DFT results

At the r2SCAN shifted to the HSE06 gap level, Cs2F6RbRu in Fm-3m shows a refractive index n (λ → ∞) of 1.54, an optical permittivity ε_opt of 2.37, an optical constant n at 589 nm of 1.55, a direct-transition absorption onset at α = 1 × 10⁴ cm⁻¹ of 7.02 eV, a calculated onset–gap separation (E_onset − E_gap) of 4.36 eV and a direct-transition absorption onset at α = 10 × 10⁴ cm⁻¹ of 7.47 eV.